{"formula": "ZnNb6Te8", "sg": "P-3", "xc": "r2SCAN", "quadrupole coupling size (Nb) [MHz]": 27.0, "highest NQR line (Nb) [MHz]": 4.39}
{"formula": "tetragonal Ca2Au3ZnSn4", "sg": "P-4m2, tetragonal", "xc": "r2SCAN", "electrons per atom (filled shells, Sn 5p)": 3.3, "band centre from the Fermi level (filled shells, Sn 5p) [eV]": -3.08}
{"formula": "trigonal TiTeSe", "sg": "P3m1, trigonal", "xc": "r2SCAN+rVV10", "unscreened plasma energy of free electrons [eV]": 2.18, "least unscreened plasma energy over polarisations [eV]": 0.71, "lowest plasmon [eV]": 6.43, "sunlight absorbed by an opaque piece [%]": 55, "daylight through a 10 nm film [%]": 44, "width of hyperbolic range [eV]": 0.07}
{"formula": "Rb3U3TiS8", "sg": "R-3m", "xc": "r2SCAN+rVV10", "field gradient Vzz (Rb) [×10²¹ V/m²]": -6.87, "field gradient's asymmetry (Rb)": 0.41, "quadrupole coupling size (Rb) [MHz]": 22.2, "highest NQR line (Rb) [MHz]": 11.4, "field gradient Vzz (Ti) [×10²¹ V/m²]": 2.16, "field gradient's asymmetry (Ti)": 0.00}
{"formula": "Mg2CoNpO6", "sg": "R3", "xc": "HSE06", "computed band gap [eV]": 2.9}
{"formula": "monoclinic InGa2As3", "sg": "Cc, monoclinic", "xc": "r2SCAN+rVV10", "mean Bader basin volume (In) [Å³]": 22.6, "mean Bader basin volume (Ga) [Å³]": 16.8, "mean Bader basin volume (As) [Å³]": 29.8}
{"formula": "UIBrF", "sg": "R3m", "xc": "r2SCAN+rVV10", "mean Bader charge (U) [e]": 2.10, "mean Bader charge (I) [e]": -0.60, "mean Bader charge (Br) [e]": -0.67, "mean Bader charge (F) [e]": -0.83}
{"formula": "monoclinic La3FeC4", "sg": "C2/m, monoclinic", "xc": "r2SCAN", "elastic constant (C46) [GPa]": 14.3}
{"formula": "orthorhombic YAl", "sg": "Cmcm, orthorhombic", "xc": "r2SCAN", "reflectance (450 nm) [%]": 41, "reflectance (550 nm) [%]": 43, "reflectance (633 nm) [%]": 47, "reflectance (650 nm) [%]": 48}
{"formula": "monoclinic K2U2ZrS6", "sg": "C2/m, monoclinic", "xc": "r2SCAN+rVV10", "site moments (U) [μB]": 2.38, "site moments (Zr) [μB]": 0.25}
{"formula": "tetragonal Pd9CuAu2", "sg": "P4/mmm, tetragonal", "xc": "r2SCAN", "remark": "metallic, and in good metals electrons carry most of the heat", "bulk over shear modulus": 3.59, "longitudinal sound speed [km/s]": 4.30, "transverse sound speed [km/s]": 1.94, "mean sound speed [km/s]": 2.19, "Debye temperature [K]": 264, "minimum lattice thermal conductivity [W/(m K)]": 0.75}
{"formula": "monoclinic C9H13NO3", "sg": "P2_1, monoclinic", "xc": "r2SCAN+rVV10", "electron mass (at 2° from the normal to the bc plane) [m_e]": 3.6, "electron mass (along b) [m_e]": 9.2, "electron mass (at 2° from c) [m_e]": 16}
{"formula": "monoclinic CaTiOsO6", "sg": "C2, monoclinic", "xc": "r2SCAN", "cohesive energy with spin-orbit coupling [eV/atom]": 5.87}
{"formula": "orthorhombic TiNb2Ir3", "sg": "Cmmm, orthorhombic", "xc": "r2SCAN", "colour CIELAB (L*)": 80, "colour CIELAB (a*)": -1, "colour CIELAB (b*)": -4, "colour CIELAB (C*)": 4}
{"formula": "orthorhombic LaYNiCu", "sg": "Amm2, orthorhombic", "xc": "r2SCAN", "interband ε2 (3 eV)": 11, "interband ε2 (5 eV)": 6.2}
{"formula": "tetragonal Li8N2Te", "sg": "I4_1md, tetragonal", "xc": "r2SCAN shifted to the HSE06 gap", "refractive index at long wavelengths": 2.30, "electronic permittivity": 5.27, "refractive index at 589 nm": 2.44, "birefringence at long wavelengths": 0.001, "birefringence at 589 nm": 0.005, "Abbe number": 12}